Computed values

formula, space group, system, method, remark, result
Ti4Fe3Ni, Pmmm, "tantalum on the titanium site (next to 8 Fe), 1 of 16 replaced", vdW-DF3-opt2, -, density of states within about 0.4 eV of the Fermi energy 0.865 states/eV per atom
AgNi5Te8, I-4m2, -, HSEsol, -, density of states within about 0.4 eV of the Fermi energy 0.499 states/eV per atom
Au2In2BiSb, P-4m2, "tin on the indium site (site 1 of 2), doped with 12.5% tin", HSE06, -, density of states within about 0.4 eV of the Fermi energy 0.340 states/eV per atom
Pt3AuSb8, R-3, -, vdW-DF-cx, -, density of states within about 0.4 eV of the Fermi energy 0.317 states/eV per atom
Mg5Pt20Zn13Sn2, P1, long dopant–dopant distance, r2SCAN, -, density of states within about 0.4 eV of the Fermi energy 0.215 states/eV per atom
ZnAl5, P2/m, -, LDA, -, density of states within about 0.4 eV of the Fermi energy 0.359 states/eV per atom
Fe4CoB2Si, Fmmm, "P substituting for B, 1 in 8", PBEsol, doubtful: it relaxed to a cell whose proportions differ from the given one's by over 8%, density of states within about 0.4 eV of the Fermi energy 0.994 states/eV per atom; spin polarisation in the vicinity of the Fermi level -34.70 %; net spin magnetic moment per cell 22.97 μ_B; largest atomic spin magnetic moment 1.518 μ_B
ErMn2Si2, I4/mmm, "La substituting for Er, 1 in 5", PBEsol, -, density of states within about 0.4 eV of the Fermi energy 1.343 states/eV per atom; spin polarisation in the vicinity of the Fermi level -59.47 %; net spin magnetic moment per cell 28.06 μ_B; largest atomic spin magnetic moment 2.586 μ_B
MnFe2Ni5, C2/m, "rhenium on the manganese site, 1 of 4 replaced", r2SCAN+rVV10, -, density of states within about 0.4 eV of the Fermi energy 0.668 states/eV per atom; spin polarisation in the vicinity of the Fermi level -40.59 %; net spin magnetic moment per cell 48.26 μ_B; largest atomic spin magnetic moment 3.763 μ_B
MoGe2 (molybdenum digermanide), Pnma, -, rVV10, -, density of states within about 0.4 eV of the Fermi energy 0.162 states/eV per atom
Nb2Ru3Al, P4/mmm, "neutral niobium-on-ruthenium antisite (8-fold site), 24 atoms per supercell", PBEsol, -, density of states within about 0.4 eV of the Fermi energy 0.509 states/eV per atom
Zr3Ir4, R-3, "Pt substituting for Ir (14-fold site), 1 in 16", HSE06, -, density of states within about 0.4 eV of the Fermi energy 0.433 states/eV per atom
Mg2La2Sb2N, I4/mmm, -, MS0, -, density of states within about 0.4 eV of the Fermi energy 0.336 states/eV per atom
MgCu3Zn2, P63/mmc, -, optPBE-vdW, -, density of states within about 0.4 eV of the Fermi energy 0.250 states/eV per atom
MAX-phase Zr2InN, -, "tungsten on the zirconium site, 1 of 16 replaced", HISS, -, density of states within about 0.4 eV of the Fermi energy 0.317 states/eV per atom
IrRhNi2, P4mm, "copper on the nickel site (next to 4 Ir and 8 Ni), 1 of 16 replaced", PBEsol, -, density of states within about 0.4 eV of the Fermi energy 1.524 states/eV per atom; spin polarisation in the vicinity of the Fermi level -6.88 %; largest atomic spin magnetic moment 0.258 μ_B